First-principles data

When monoclinic PbCuO$_{2}$Br (space group P2$_{1}$/m) is calculated with r2SCANh, the largest local moment is 0.10 μB and the μ$_{0M}$ is 0.03 T.
When tetragonal lanthanum chromate(V) (LaCrO₄) (space group I4₁/amd, #141) is calculated with PBE, the largest local moment is 0.73 μB, the μ$_{0M}$ is 0.13 T, the magnitude of the spin polarisation P at the Fermi energy is 100 % and the energetic preference for ferromagnetism over the lowest-lying alternative ordering is 4 meV per magnetic atom.
When monoclinic FeVF$_{8}$ (space group C2/m) is calculated with r2SCAN+rVV10, the largest local moment is 3.98 μB, the μ$_{0M}$ is 0.00 T and the energetic preference for ferromagnetism over the lowest-lying alternative ordering is -129 meV per magnetic atom.
We ran r2SCAN+rVV10 on monoclinic CsCrF$_{3}$ (space group Cc) and found that its largest local moment is 3.05 μB, its μ$_{0M}$ is 0.00 T and its energetic preference for ferromagnetism over the lowest-lying alternative ordering is -19 meV per magnetic atom.